First-principles data

The hafnium recoil atom in HfO<sub>2</sub> (baddeleyite, monoclinic angle β = 99°, a < b < c, 7 O nearest neighbours, 192-atom box at 0 K, PKA kicked along [-1 -0.09 0.02], 47° off the direction to a bonded neighbour, path passing 0.8 Å from the O atom 3.5 Å in front, single trajectory with a 51.4 eV PKA) was studied in r2SCAN molecular dynamics, where its displacement of the primary knock-on atom from its lattice site at 92.08 fs equals 3.87 Å, its displacement of the primary knock-on atom from its lattice site at 137.9 fs equals 3.94 Å, its displacement of the primary knock-on atom from its lattice site at 207.88 fs equals 4.19 Å, its displacement of the primary knock-on atom from its lattice site at 308.63 fs equals 4.62 Å, its displacement of the primary knock-on atom from its lattice site at 462.38 fs equals 4.21 Å and its displacement of the primary knock-on atom from its lattice site at 694.87 fs equals 4.51 Å.